An Al atom (bonded to 1 O at 1.80 Å and 3 N at 1.85 to 1.88 Å; bonded to the added O; 1.5 Å into the Al0.25Ga0.75N from the interface at the N face (000-1) of Al0.25Ga0.75N) at an N dangling bond (backed by two Ga and one Al) with O in place of the N (charge 0; 1.1 Å into the Al0.25Ga0.75N from the interface at the N face (000-1) of Al0.25Ga0.75N) in a stack of SiO2 on the polar faces of Al0.25Ga0.75N was studied in HSE06 (remark: one small model of the interface), where its ground-state IAO charge of Al equals 1.15 e.
The Fᵢ–C_Ge complex in diamond-cubic Ge in Fd3̄m, No. 227 (at the measured lattice, charge +1, Cs symmetry, local vibrational mode: the highest of 4) was studied in PBEsol, where its harmonic mode frequency ω (64-site supercell, Brillouin zone sampled at one point) equals 562 cm-1.
I atom transfer from adsorbed SiHI₂ to the Si-terminated Mo₅Si₃(110) surface, leaving SiHI* was studied in rev-vdW-DF2 (remark: this method missed its lab check), where its activation energy from the adsorbed reactant equals 0.44 eV.
The reaction Si-OH + CH3OH → Si-OCH3 + H2O of one molecule with one Si-OH bond in amorphous SiO2 with one OH group to six Si (modelled as Si36O75H6) (at one 1.61 Å bond picked for a low transition state, with the attacked Si bonded to 4 O, and the leaving O to 1 H and 1 Si at an angle of 120° to the bond, with the molecule beside it, before it reacts) was studied in r2SCAN+rVV10 (remark: the glass is a bond-switching model), where its distance between the attacked Si and the leaving O equals 1.59 angstrom, its r(Si_attacked–O_molecule) equals 3.69 angstrom, its r(O_mol···H_transferred) equals 0.97 angstrom and its separation between the departing oxygen and the hydrogen being transferred equals 3.10 angstrom.
Within LAK on r2SCAN geometries, an O atom (neighbours Ga at 1.82 Å (which has 4 O), Ga at 1.89 Å (4 O), In at 2.12 Å (6 O); 2.58 Å from the defect) at interstitial H (charge -1; as H on metal; nearest metals Ga at 1.7 Å, Zn at 1.7 Å, Zn at 2.7 Å, Ga at 3.3 Å and Ga at 3.3 Å) in amorphous InGaZnO4 (remark: such values missed their lab check; a learned potential made the glass; usually not the lowest form at this charge; includes a lasting rearrangement of the glass) is found to have a C_Q(¹⁷O) of 4.76 MHz and an asymmetry parameter η of the electric field gradient tensor of 0.78.
Within ωB97X-D3(BJ), the gas-phase formation of Ir(CH₃CH₂O)F₅ and HF from IrF₆ and CH₃CH₂OH by protonolysis is found to have an Ir-O bond length in the first product (bond formed by the reaction) of 1.85 angstrom, an Ir–O Mayer bond order in the first product (new bond) of 1.13, a charge on Ir in the first product from Hirshfeld population analysis of 0.80 e, a r(H–F) for the bond formed in the second product of 0.93 angstrom and a Mayer bond order between the newly bonded H and F atoms in the second product of 0.97.
The Beᵢ–Mn_Ga complex in wurtzite GaN (charge +2, spin 2, about Cs symmetry, nucleus: Mn with 4 N at 1.93 to 2.21 Å, part of the defect and with the most spin) was studied in PBEsol on HSE06 geometries, where its net unpaired spin inside the atomic Voronoi polyhedron equals 3.604 electrons.
Within r2SCAN-D4//ωB97X-D3(BJ), the gas-phase dissociative ionization e⁻ + MgCp2(OH2) → MgCp(OH2)⁺ + Cp + 2 e⁻ (remark: not checked against measurements) is found to have a thermochemical threshold E_th(0 K) of 8.30 eV.
the N-terminated rock-salt TaN(111) / C11b MoSi2(110) junction (listed from the bottom up, matched at 7:3 surface cells, strained by up to 2.6%, each crystal's close-packed rows turned from the last one's by 19°) was studied in LAK + Landauer transport (remark: the same calculation in r2SCAN missed its lab check on sharp joins of pure metals; an idealized interface; a layer is distorted or partly rebuilt; sensitive to the cell, as the crystal has few channels), where its Sharvin-corrected specific resistance equals 30.1 fΩ m².
Within HSE06 on r2SCAN geometries, an O atom (neighbours Zn at 1.88 Å (which has 4 O), Zn at 1.89 Å (3 O), Zn at 1.95 Å (4 O), Zn at 2.09 Å (5 O); 2.82 Å from the defect) at interstitial H (charge -1; as H on metal; nearest metals Zn at 1.6 Å, Zn at 1.8 Å, Zn at 3.0 Å, Zn at 3.0 Å and Zn at 3.2 Å) in amorphous Ga-Zn mixed oxide with a molar Ga-to-Zn ratio of 1:5 (remark: such values missed their lab check; a learned potential made the glass; usually not the lowest form at this charge) is found to have a C_Q(¹⁷O) of 1.21 MHz and an asymmetry parameter η of the electric field gradient tensor of 0.52.
A Zn atom (bonded to 4 O at 1.92 to 1.96 Å) in amorphous Ga-Zn oxide (Ga:Zn = 2:1) (defect-free, quenched sample 5) was studied in LAK on r2SCAN geometries (remark: such values missed their lab check; a learned potential made the glass), where its ⁶⁷Zn C_Q equals -6.5 MHz.
a parallel MgBr₂/ZrSe₂ bilayer (MgBr₂ on top) halfway between AbC AbC and AbC BcA stacking (stacking notation starts at the bottom, capitals mark anions, common in-plane lattice imposed on the layers) was studied in rev-vdW-DF2 (remark: not checked against measurements; sensitive to the choice of valence shells), where its stacking energy relative to AbC AbC equals 18.40 meV per unit cell and its interlayer spacing d (between the facing atomic planes) equals 3.295 angstrom.
the aqueous reaction SiF3(CH=CH2) + H2O → CH2(=CH2) + SiF3(OH) (un-ionized molecules at 1 M in pure water, without explicit solvation) was studied in ωB97M-V/C-PCM//B3LYP-D4 (remark: checked against only a few measurements), where its G(products) − G(reactants) at 25 °C equals -98.5 kJ/mol.
Within HSE06 on r2SCAN geometries, an O atom (bonded to 3 In and 1 Ga; 3.48 Å from the defect) at an O vacancy with one H 2.7 Å away (charge -1; as H on metal; the missing O was bonded to 1 In and 2 Ga; the metals nearest to the vacant site are Ga at 0.8 Å, In at 2.3 Å, Ga at 2.8 Å, Ga at 3.2 Å and Ga at 3.5 Å) in amorphous In-Ga mixed oxide with a molar In-to-Ga ratio of 1:2 (remark: such values missed their lab check; a learned potential made the glass; metals trap two of the electrons, and in HSE06 such forms are almost never as stable as charge +1) is found to have a C_Q(¹⁷O) of 2.23 MHz.
Within PBE0-D3(BJ) on r2SCAN+rVV10 geometries, one CO molecule in a-TiSi₂O₆ (remark: not checked against measurements; a learned potential made the glass; in some cells counted from a lower form of the glass) is found to have a solution energy E_sol at the lowest-energy site (gas-phase reference, negative = bound, median over 5 simulation cells) of -0.34 eV.
Within DD-r2SCAN, the point defect Sc_Ti in anatase (TiO₂) (net magnetization 0 μB (q = +1), 1 μB (q = 0)) (remark: the same atoms are lower as another defect; the spin is unsure; may be a broken-symmetry spin state; such values missed their lab check) is found to have an effective phonon frequency ħΩ for charge state +1 in the +1/0 configuration coordinate diagram of 39 meV, a reorganisation energy λ for q = 0, starting at the q = +1 equilibrium geometry of 1.48 eV, a Huang–Rhys S of the final charge state 0 after a vertical transition at the geometry of charge state +1 of 31, an effective phonon frequency ħΩ for charge state 0 in the +1/0 configuration coordinate diagram of 43 meV and an emission FWHM at 0 K for electron capture in charge state +1 of 0.63 eV.
Within harmonic transition-state theory on r2SCAN+rVV10//rev-vdW-DF2, cleavage of the AlH₂–dmap bond of adsorbed AlH₂(dmap) on the Al-terminated (100) surface of NiAl (dmap: 1-dimethylamino-2-propoxide) (remark: the same calculation in rev-vdW-DF2 missed its lab check on barriers; only an estimate, as no saddle converged) is found to have a log₁₀ of the forward rate constant k_f (s⁻¹) at 200 °C of -6.3, a log₁₀ of the forward rate constant k_f (s⁻¹) at 300 °C of -2.8, a log₁₀ of the forward rate constant k_f (s⁻¹) at 400 °C of -0.3, a 300 °C reverse rate constant per site at unit coverages, log10(k/s⁻¹) of 0.6 and a log10 of the fraction of gas-phase collisions with the surface that lead to reaction at 300 °C of 0.0.
Within optB88-vdW//rev-vdW-DF2, the reaction Rh(MeCp)(chd)* → Rh(chd)* + (MeCp)* on Rh(111) precovered with 1.3 (MeCp) per nm² (1.57 nm² cell, chd: 1,3-cyclohexadiene) (remark: the same calculation in rev-vdW-DF2 missed its lab check on clean surfaces' barriers; the saddle is mainly another motion than the bond's breaking) is found to have an activation energy from the adsorbed reactant of 0.64 eV.
water-induced Ge–Si bond scission in aqueous Ge(SiH₃)(OH)₂-SiH₃ (a molecular model of SiGe) (no added explicit water, 1 mol L⁻¹ etchant, direct reaction path bypassing any adduct) was studied in DLPNO-CCSD(T)/CBS//B3LYP-D4 plus ωB97M-V/SMD solvation (remark: this method missed its lab check; ωB97M-V's barriers for Ge and SiGe are far above those from measured etch rates), where its activation free energy at 25 °C (largest rise from the reactants or any earlier minimum) equals 195.2 kJ/mol and its log10 of the pseudo-first-order Eyring rate constant per bond in s⁻¹ at 25 °C in pure water equals -21.4.
Within PW6B95-D3(BJ)//ωB97X-D3(BJ), the gas-phase abstraction Ti(CH3CH(CH3)O)4 + CH3 → Ti(CH3CH(CH3)O)3(CH3C(CH3)O) + CH4 (remark: the same calculation in ωB97M-V missed its lab check on transition metals' reaction enthalpies) is found to have an enthalpy change of the reaction at 298 K of -72.8 kJ/mol.
An O atom (bonded to 4 Zn; 3.24 Å from the defect) at an O vacancy (charge 0; the missing O was bonded to 2 In and 1 Zn; nearest metals In at 1.7 Å, In at 2.2 Å, Zn at 2.4 Å, In at 3.0 Å and In at 3.1 Å) in amorphous mixed oxide of indium, gallium and zinc in the atomic proportions 2:1:3 was studied in r2SCAN (remark: such values missed their lab check; a learned potential made the glass), where its C_Q(¹⁷O) equals 2.91 MHz and its asymmetry parameter η of the electric field gradient tensor equals 0.55.
a regular O atom (as a self-trapping site) near the interface of amorphous Al2O3 on amorphous InGaZn4O7 (1.8 Å deep in the a-Al₂O₃ layer measured from interface 1, bonded to 2 Al) was studied in HSE06 (remark: one site in one model), where its net magnetic moment (spin only) in charge state 0 equals 0.00 μB.
Ti diffusion along the Σ3 (112)[1-10] symmetric tilt grain boundary in fcc Al was studied in RPBE (remark: the same calculation in r2SCAN missed its lab check), where its excess energy of Ti on a substitutional site over the most favorable Ti configuration there equals 0.00 eV, its excess energy of the Ti_Al–V_Al defect complex over the most favorable Ti state there equals 0.41 eV and its energy of the Ti interstitial/interstitialcy relative to the lowest-energy Ti configuration there equals 0.68 eV.
Within ωB97X-D3(BJ), the homogeneous gas reaction SnCl₂ + SiCl₂ → Sn(SiCl₃)Cl (bond insertion) is found to have a Sn–Cl bond distance (reacting bond, first reactant) of 2.35 angstrom, a MBO(Sn–Cl) for the reacting bond in the first reactant of 1.01 and an atomic charge of Sn in the first reactant from Hirshfeld population analysis of 0.49 e.
Within HSE06 on r2SCAN geometries, an O atom (bonded to 3 In; 3.90 Å from the defect) at interstitial H (charge -1; as a hydroxyl; nearest metals In at 2.5 Å, In at 2.6 Å, In at 2.7 Å, In at 2.7 Å and In at 3.0 Å) in amorphous mixed oxide of indium, gallium and zinc in the atomic proportions 10:1:1 (remark: such values missed their lab check; a learned potential made the glass; it may ionize in a larger cell; metals trap two of the electrons, and in HSE06 such forms are almost never as stable as charge +1; includes a lasting rearrangement of the glass) is found to have a C_Q(¹⁷O) of 5.50 MHz.
The band of the Mo-Cl stretch of Cl bonded to Mo (one mode per cell) at the reacting site after the step MoO2Cl2 → MoO2Cl* + Cl* on bare Cu(111) (0.9 nm² cell) was studied in PBEsol (remark: not checked against measurements; the product may have lower forms), where its IR band intensity per simulation cell (electric field along the surface normal) equals 29 km/mol.
W on Zr's site in monoclinic ZrO2 in P21/c (charge -1, spin 3/2, about C1 symmetry, nucleus: O with 3 Zr at 2.13 to 2.28 Å and 1 W at 2.20 Å, 2.2 Å from the atom with the most spin) was studied in HSE06, where its oxygen-17 hyperfine interaction tensor eigenvalue closest to zero equals 0.50 MHz, its intermediate-magnitude principal value of the ¹⁷O hyperfine tensor equals -3.68 MHz, its ¹⁷O principal hyperfine coupling constant (largest in magnitude) equals -4.69 MHz and its core-polarization contribution to the ¹⁷O isotropic hyperfine coupling constant equals 1.13 MHz.
An O atom (bonded to 2 In, 1 Ga and 1 Zn at 1.89 to 2.43 Å) in amorphous mixed oxide of indium, gallium and zinc in the atomic proportions 2:3:1 (pristine, quenched model 8) was studied in LAK on r2SCAN geometries (remark: such values missed their lab check; a learned potential made the glass), where its C_Q(¹⁷O) equals -1.61 MHz.
A surface Zn atom (bonded to 3 O and 2 F; 1.4 Å below the adsorbate-free surface's top heavy atom) beside intact adsorbed EtSH on fluorinated wurtzite ZnO(10-10), with 11.9 F per nm² (coverage 0.75 per nm²) was studied in HSE06 ΔSCF on r2SCAN+rVV10 geometries (remark: its lab check passed, but had no case like this; the surface is metastable, as it has a lower form; a bond of the surface opens), where its ΔBE(Zn 2p3/2) vs. the substrate peak equals 0.12 eV.
Within r2SCAN+rVV10, layered hexagonal ZnO co-doped with 16.7 cat% Li and 16.7 cat% In, held flat (stress-free, Zn₃₂Li₈In₈O₄₈ SQS supercell, one configuration) is found to have a cell volume divided by the number of cation sites of 23.20 Å³ and a c-to-a ratio of 1.285.
AlCl₃* dissociation to AlCl₂* + Cl* on the (110) face of Al-terminated Al₃Ta carrying 8.6 CH₃ per nm² (in-plane cell area 1.4 nm²) was studied in optB88-vdW//rev-vdW-DF2 (remark: the same calculation in rev-vdW-DF2 missed its lab check on clean surfaces' barriers; an adsorbed state may be short-lived; the layer has a lower arrangement that the search missed; no saddle was found on the path), where its maximum energy along the proposed reaction path, relative to the adsorbed reactant equals 2.10 eV.
a 3-atom niobium nucleus on the surface of monolayer MoSe₂ (minimum-energy configuration found, non-reacted with the surface) was studied in r2SCAN+rVV10 (remark: this method missed its lab check; rests on an intact structure that is metastable against reacting with the surface), where its E_(N−1) + E_1 − E_N (adsorbed clusters and isolated adatom) equals 3.14 eV.